Computed values

We ran r²SCAN+D3(BJ)-ATM+SOC on a neutral Ge vacancy in Sr2Ga2Ge [C2/m] (30-atom cell, from the pure elements) (remark: doubtful: it includes the strain energy of another functional's geometry) and found that its formation enthalpy is 2.29 eV.

We ran HSE on the point defect Inᵢ (q = 0) in intermetallic SrPtIn₄ [#11] (24-atom supercell, referenced to the pure elements) (remark: doubtful: it includes the strain energy of another functional's geometry) and found that its formation enthalpy is 2.02 eV.

We ran r²SCAN on the point defect Rbᵢ (q = 0) in intermetallic Rb₂CdSn [#63] (32-atom supercell, referenced to the pure elements) and found that its formation enthalpy is 1.09 eV.

We ran PET-OMat-S (machine-learned potential) on the point defect V_Mo (q = 0) (site 1 of 3) in tantalum molybdenum carbide (Ta₃Mo₃C₄) [#99] (40-atom supercell, referenced to the pure elements) and found that its formation enthalpy is 2.31 eV.

When a neutral Sb vacancy in InGaAl2Sb4 [P-42m] (32-atom cell, from the pure elements) is calculated with r²SCAN+SOC (remark: doubtful: it includes the strain energy of another functional's geometry), the formation enthalpy is 0.40 eV.

We ran optB88-vdW on the point defect V_Bi (q = 0) (site 1 of 3) in bismuth sulfide (Bi₂S₃) [#2] (30-atom supercell, Bi-rich conditions) (remark: doubtful: it includes the strain energy of another functional's geometry) and found that its formation enthalpy is 2.90 eV.

When the point defect V_Ge (q = 0) (5-fold site) in strontium silver tin germanide (Sr₂Ag₄SnGe₃) [#115] (30-atom supercell, referenced to the pure elements) is calculated with GGA-PBEsol (remark: doubtful), the formation enthalpy is 1.30 eV.

We ran r²SCAN+D3(BJ)-ATM on a neutral Ge vacancy in Ti4Si3Ge [P2/m] (32-atom cell, from the pure elements) and found that its formation enthalpy is 2.11 eV.

When the point defect v_Ti (q = 0) (site 3 of 4) in titanium vanadium silicide (Ti₉VSi₆) [#149] (32-atom supercell, referenced to the pure elements) is calculated with r²SCAN, the formation enthalpy is 3.33 eV.

When the point defect Fᵢ (q = 0) in scandium indium nitride (ScInN₂) [#115] (32-atom supercell, referenced to the pure elements) is calculated with OFR2 (remark: doubtful: it includes the strain energy of another functional's geometry), the formation enthalpy is -1.07 eV.

When the point defect V_Ga (q = 0) (site 3 of 3) in Ga₃Al₃P₄As₂ [#8] (36-atom supercell, referenced to the pure elements) is calculated with TM (remark: doubtful: it includes the strain energy of another functional's geometry), the formation enthalpy is 3.92 eV.

We ran GGA-PBEsol on the point defect V_Cd (q = 0) (site 2 of 4) in Cd₂ZnSSe₂ [#6] (48-atom supercell, referenced to the pure elements) and found that its formation enthalpy is 2.85 eV.

We ran HSE on the point defect Agᵢ (q = 0) in intermetallic Ag₅Cu₂ [#12] (35-atom supercell, Cu-rich conditions) (remark: doubtful: it includes the strain energy of another functional's geometry) and found that its formation enthalpy is 2.89 eV.

When the point defect V_Mg (q = 0) in intermetallic BaMg₂AuZn [#107] (25-atom supercell, referenced to the pure elements) is calculated with MACE-MPA-0 (machine-learned potential), the formation enthalpy is 1.02 eV.

We ran HSE06+D3(BJ) on the point defect Ga_In (q = 0) (site 5 of 5) in In₅Ga₃Te₂Se₆ [#156] (48-atom supercell, referenced to the pure elements) (remark: doubtful: it includes the strain energy of another functional's geometry) and found that its formation enthalpy is 0.01 eV.

We ran r²SCAN+SOC on the point defect Au_Sc (q = 0) in barium scandium gold selenide (BaScAuSe₃) [#11] (24-atom supercell, referenced to the pure elements) (remark: doubtful: it includes the strain energy of another functional's geometry) and found that its formation enthalpy is 6.12 eV.